Calculated properties

| crystal | symmetry | case | method | surface formation energy [J m-2] |
|---|---|---|---|---|
| MoTa | #129 | (100) surface, 8.0 Å film | SevenNet-l3i5 (machine-learned potential) | 2.72 |